Simulation summary

Calculations on ordered W0.5Mo0.5SeTe [P-6m2, hexagonal] with DFT-LDA yield a formation energy of -0.42 eV per atom.
Calculations on NiAgPI [R3m, rhombohedral] with DFT (PBEsol) yield a formation energy of 0.05 eV per atom.
With RPBE, we obtain for Ni3Co3Mo2 [Pmmm, orthorhombic] (remark: doubtful: it includes the strain energy of another functional's geometry) a formation energy of 0.07 eV per atom.
Calculations on Hf3ZrN4 [C2/m] with PET-OMat-S (machine-learned potential) yield a formation energy of -1.82 eV per atom.
Calculations on ReWS2Se2 [P3m1, trigonal] with PBE+D3(BJ) yield a formation energy of -0.49 eV per atom.
With r²SCAN+D3(BJ), we obtain for PbCsIClBr [Pmmm, orthorhombic] (remark: doubtful: it includes the strain energy of another functional's geometry) a formation energy of -1.60 eV per atom.
Calculations on NiZrGeSi [Pmn21, orthorhombic] with LAK (remark: doubtful: it includes the strain energy of another functional's geometry) yield a formation energy of -0.38 eV per atom.
With MACE-MPA-0 (machine-learned potential), we obtain for SrMgS2 [R-3m] a formation energy of -1.72 eV per atom.
With DFT (PBEsol), we obtain for SnGeC4 [P3m1] a formation energy of 1.16 eV per atom.
Calculations on Bi2PbCd [P-4m2, tetragonal] with DFT (PBE) yield a formation energy of 0.05 eV per atom.
With r2SCAN meta-GGA, we obtain for strontium iron niobate [P4/mmm, tetragonal] (remark: doubtful: it includes the strain energy of another functional's geometry) a formation energy of -2.87 eV per atom.
Calculations on Y4N3F3 [C2] with PET-MAD-S 1.6 (machine-learned potential) yield a formation energy of -2.76 eV per atom.